According to LDA (VWN), hexagonal CaIn2Pd4Y (P-6m2) has a density of states within about 0.2 eV of the Fermi level of 0.520 states/eV per atom.
At the MACE-MPA-0 (machine-learned potential) level, LaTi2Mn3 (P4/mmm) shows a formation energy of 0.03 eV/atom.
At the GGA-PBEsol level, orthorhombic AlIrRuTa (Pmmm) shows a formation energy of -0.60 eV/atom.
According to MS1, rhombohedral Ba2CuZn (R3m) has a calculated band gap of 0.00 eV.